First-principles data

crystal; method; remark; computed optical band gap (Tauc) [eV]; n at 633 nm
amorphous Al74B26 oxide; r2SCAN with HSE06's shift; a learned potential made the glass; 6.00; 1.641